Calculated properties

thermal ALD of MoSi2 on Mo/Si-terminated tetragonal MoSi2(110) from MoF5, then Si2Cl6, then H2, doses: 10 Pa for 2 s then 100 Pa for 10 s then 100 Pa for 10 s, with 5 s purges by a mean-field microkinetic model on optB88-vdW//rev-vdW-DF2 (worse than guessing on published processes) (remark: this model missed its lab check; growth from the precursor alone may be false; some by-products' volatility is assumed; self-limited growth; the outcome rests on a by-product's vapour pressure, which is very unsure) => net Mo atom uptake per ALD cycle at 200 °C 6.6 atoms/nm², net Si atom uptake per ALD cycle at 200 °C 13 atoms/nm²
thermal Mo ALD on Mo(111) using sequential pulses of CpMo(CO)2(allyl), O3 and H2, doses: 10 Pa for 2 s then 100 Pa for 10 s then 100 Pa for 10 s, with 5 s purges by a mean-field microkinetic model on rev-vdW-DF2 (worse than guessing on published processes) (remark: this model missed its lab check; the precursor already loosens a ligand as it lands; the model has no sink for the precursor's carbon, so any that stays limits growth; saturation is unsure, as dense layers rebuild the surface; by-products leave only because the model's crowding weakens their binding; self-limited growth) => net Mo atom uptake per ALD cycle at 300 °C 2.8 atoms/nm², net Mo atom uptake per ALD cycle at 400 °C 1.9 atoms/nm²